At the r2SCAN with HSE06 band edges level, a substitutional aluminum impurity at the titanium site in TiO₂-II (Pbcn, no. 60) shows a lattice relaxation energy for electron capture by the 0 charge state of 1.06 eV.
According to r2SCAN with HSE06 band edges, a substitutional nitrogen impurity at the oxygen site in high-temperature clinoenstatite (MgSiO₃) (C2/c, no. 15) (site 8f at 0.15 0.47 0.88) has a lattice relaxation energy for electron capture by the 0 charge state of 1.37 eV.